Task: estimate the r2SCAN result for the (P_{N} + Vac_{Ga}) complex in GaN (charge -3, Cs symmetry, local vibrational mode: the highest of 3, in a phonon gap).
Answer: kinetic energy distribution (KED) fraction for the P atom in the defect 0.72, kinetic energy distribution (KED) fraction for one gallium atom 2.23 Å from the defect's phosphorus 0.12, kinetic energy distribution (KED) fraction for one gallium atom 2.25 Å from the defect's phosphorus 0.09 and inclination to the c axis of the motion of the phosphorus atom in the defect 34 °

Q: What does r2SCAN give for the (B_{In} + H_{i}) complex in InP (charge +1, C3v symmetry, local vibrational mode: the 5th highest of 10, mostly of atoms other than the defect's H and B)?
A: The mode KE fraction on one P at 1.97 Å from defect B (max. of 3 values) is 0.30, the fraction of the mode's kinetic energy on a P atom 1.97 Å from the defect's B atom (2nd largest fraction among 3 such atoms) is 0.30, the kinetic energy fraction of the mode localised on the 3rd largest contributor of the 3 P neighbours at 1.97 Å from the defect B is 0.30 and the kinetic energy distribution (KED) fraction for the B atom in the defect is 0.03.